Simulation summary

diamond (Fd-3m) with Sb_C defects at a concentration of 5.5×10²¹ cm⁻³ (site fraction 3.12%), periodic array of neutral dopants, at the undoped r2SCAN lattice, no spin-orbit coupling by HSE06 on r2SCAN geometries (remark: this method missed its lab check; the Fermi level is uncertain) -> Fermi level relative to the valence band maximum 5.190 eV
AlP (F-43m) with Se on 3.12% of the P sites (7.6×10²⁰ cm⁻³), periodic array of neutral dopants, at the undoped r2SCAN lattice, no spin-orbit coupling by r2SCAN (remark: the same calculation in HSE06 missed its lab check) -> Fermi level relative to the valence band maximum 2.279 eV, electron conductivity effective mass 0.419 m_0, bare plasma frequency ω_p 1.58 eV